Simulation summary

At the r2SCAN+rVV10 level, RbLaSiS4 in Pnma shows a nearest-neighbour Si–S distance of 2.10 angstrom, a nearest-neighbour La–S distance of 2.90 angstrom and a nearest-neighbour Rb–S distance of 3.36 angstrom.
At the r2SCAN+U+rVV10 level, Mg5VI12 in C2/m shows a nearest-neighbour V–I distance of 2.87 angstrom and a nearest-neighbour Mg–I distance of 2.92 angstrom.
At the r2SCAN+rVV10 level, C15H17N3O4S in P21 shows a nearest-neighbour H–N distance of 1.03 angstrom, a nearest-neighbour C–H distance of 1.08 angstrom, a nearest-neighbour O–N distance of 1.22 angstrom, a nearest-neighbour C–N distance of 1.33 angstrom, a C–C nearest-neighbor distance of 1.38 angstrom and a nearest-neighbour O–S distance of 1.44 angstrom.
According to r²SCAN, Sr2Ag4In3Sn in P-4m2 has a nearest-neighbour Ag–In distance of 2.73 angstrom, a nearest-neighbour Ag–Sn distance of 2.84 angstrom and a nearest-neighbour Sr–Ag distance of 3.59 angstrom.
At the r²SCAN level, the Hf-Ti-Pd-Al compound Hf2TiPd2Al5 in P4/mbm shows a nearest-neighbour Pd–Al distance of 2.54 angstrom, a nearest-neighbour Hf–Pd distance of 2.59 angstrom and a nearest-neighbour Ti–Al distance of 2.81 angstrom.
According to r2SCAN+rVV10, MgSbBr6 in R-3m has a nearest-neighbour Sb–Br distance of 2.69 angstrom and a nearest-neighbour Mg–Br distance of 2.71 angstrom.
According to r²SCAN, scandium iron germanide (ScFeGe2) in Pbam has a nearest-neighbour Fe–Ge distance of 2.44 angstrom, a Ge–Ge nearest-neighbor distance of 2.50 angstrom and a nearest-neighbour Sc–Ge distance of 2.73 angstrom.
At the r²SCAN level, the Co-Ni-Ir-Ga compound Co2NiIrGa4 in R-3m shows a nearest-neighbour Co–Ga distance of 2.46 angstrom, a nearest-neighbour Ni–Ga distance of 2.48 angstrom and a nearest-neighbour Ir–Ga distance of 2.55 angstrom.